formula & case & functional & remark & shortest bond length O-Ta (to the surface) [Å] & longest bond length O-Ta (to the surface) [Å] & height above the adsorbate-free surface's top heavy atom [Å] \\
\hline
bare Ta(110) & O atom (bonded to 3 Ta of the surface) of reacted N2O (split into N2 (on Ta) and O (on Ta)), coverage 0.81 per nm² & r2SCAN+rVV10 & other products may be lower & 2.02 & 2.06 & 1.1 \\